Computed values

Task: estimate the ωB97X-D3(BJ) result for the gas-phase addition reaction of MoOCl4 with HI giving Mo(OH)Cl4I.
Answer: H···I distance for the cleaved bond in the product 2.66 Å, Mayer's bond order for the ruptured hydrogen-iodine bond in the reaction product 0.04, interatomic distance R(Mo-I) of the newly created bond in the product 2.70 Å, Mayer's bond order for the new molybdenum-iodine bond in the reaction product 1.14, interatomic distance R(H-O) of the newly created bond in the product 0.97 Å and Mayer's bond order for the new hydrogen-oxygen bond in the reaction product 0.91

Q: What does ωB97X-D3(BJ) give for the gas-phase silyl-transfer TS leading from the reactants SiH2I2 and SiH4 to the products SiH3SiH2I and HI (singlet PES)?
A: The forming H–I bond length is 2.12 Å and the Mayer bond order of the incipient H···I bond is 0.26.

Q: What does ωB97X-D3(BJ) give for the pre-reaction complex in the gas-phase reaction of HfI4 with Si(OOH)(OSiH3)3 to give Hf(OOSi(OSiH3)3)I3 and HI (singlet; second reactant: a molecular model of a hydroperoxide; surface modeled: silica)?
A: The d(H–I) for the bond formed by the reaction is 2.52 Å and the H–I Mayer BO (bond made in the reaction) is 0.10.

Q: What does ωB97X-D3(BJ) give for the TS for the gas-phase reaction of HfI4 with SiH3OH to give Hf(OSiH3)I3 and HI (singlet path; second reactant: a molecular model of a lone silanol, in its smallest model; surface modeled: silica)?
A: The forming H–I bond length is 1.74 Å and the Mayer bond order of the incipient H···I bond is 0.72.

Task: estimate the ωB97X-D3(BJ) result for the gas-phase reaction HfI4 + SiH3NHSiH3 → Hf(N(SiH3)2)I3 + HI (second reactant: a molecular model of an imide bridge; surface modeled: silicon nitride).
Answer: distance between the newly bonded H and I atoms in the second product 1.61 Å and H–I Mayer bond order in the second product (new bond) 0.99

Task: estimate the ωB97X-D3(BJ) result for the TaI5 + N2H4 → Ta(NH2NH)I4 + HI TS (protolysis, gas phase) (step 2 of 2 on the singlet surface).
Answer: d(H–I) for the bond formed by the reaction 1.72 Å and H–I Mayer BO (bond made in the reaction) 0.80

Q: What does ωB97X-D3(BJ) give for the TiI4 + HCl → TiClI3 + HI TS (protolysis, gas phase) (singlet PES)?
A: The forming H–I bond length is 1.80 Å and the Mayer bond order of the incipient H···I bond is 0.57.

Task: estimate the ωB97X-D3(BJ) result for the gas-phase addition reaction of MoO2Br2 with HI giving MoO(OH)Br2I.
Answer: H···I distance for the cleaved bond in the product 2.84 Å, Mayer's bond order for the ruptured hydrogen-iodine bond in the reaction product 0.00, interatomic distance R(Mo-I) of the newly created bond in the product 2.69 Å, Mayer's bond order for the new molybdenum-iodine bond in the reaction product 1.03, interatomic distance R(H-O) of the newly created bond in the product 0.97 Å and Mayer's bond order for the new hydrogen-oxygen bond in the reaction product 0.93

Task: estimate the ωB97X-D3(BJ) result for the transition structure for Mo(OH)F4I formation by gas-phase addition of HI to MoOF4 (singlet PES).
Answer: breaking hydrogen–iodine bond distance 1.84 Å, H-I Mayer bond order (breaking bond) 0.57, forming Mo–I bond length 2.92 Å, Mayer bond order of the incipient Mo···I bond 0.76, forming H–O bond length 1.28 Å and Mayer bond order of the incipient H···O bond 0.34

Q: What does ωB97X-D3(BJ) give for the transition structure of the gas-phase HfI4 + Si(OH)(OSiH3)3 → Hf(OSi(OSiH3)3)I3 + HI reaction (singlet path; second reactant: a molecular model of a lone silanol; surface modeled: silica) (remark: another of the model's groups binds in the highest saddle, which may lie too low)?
A: The forming H–I bond length is 1.73 Å and the Mayer bond order of the incipient H···I bond is 0.72.

Task: estimate the ωB97X-D3(BJ) result for the transition state of the gas-phase protolysis TiI4 + HCOOH → Ti(HCOO)I3 + HI (singlet path).
Answer: forming H–I bond length 1.68 Å and Mayer bond order of the incipient H···I bond 0.81

Q: What does ωB97X-D3(BJ) give for the encounter complex in the gas-phase protolytic reaction of TiI4 with CH3OH yielding Ti(CH3O)I3 and HI (calculated as a singlet)?
A: The d(H–I) for the bond formed by the reaction is 2.70 Å and the H–I Mayer BO (bond made in the reaction) is 0.04.

Task: estimate the ωB97X-D3(BJ) result for the encounter complex in the gas-phase protolytic reaction of TaI5 with HCOOH yielding Ta(HCOO)I4 and HI (calculated as a singlet).
Answer: d(H–I) for the bond formed by the reaction 2.42 Å and H–I Mayer BO (bond made in the reaction) 0.15

Task: estimate the ωB97X-D3(BJ) result for the transition structure of the gas-phase HfI4 + Si(NH2)(OSiH3)3 → Hf(NHSi(OSiH3)3)I3 + HI reaction (singlet path; second reactant: a molecular model of an amino group on oxide; surface modeled: silicon oxynitride) (remark: another of the model's groups binds in the highest saddle, which may lie too low).
Answer: forming H–I bond length 1.66 Å and Mayer bond order of the incipient H···I bond 0.81

Q: What does ωB97X-D3(BJ) give for the transition state of the gas-phase silylation TiI4 + SiHCl3 → Ti(SiCl3)I3 + HI (singlet path)?
A: The forming H–I bond length is 1.66 Å and the Mayer bond order of the incipient H···I bond is 0.73.

Q: What does ωB97X-D3(BJ) give for the TS of the protolysis TiI4(g) + HN(CH3)2(g) → Ti(N(CH3)2)I3(g) + HI(g) (singlet PES)?
A: The forming H–I bond length is 1.85 Å and the Mayer bond order of the incipient H···I bond is 0.72.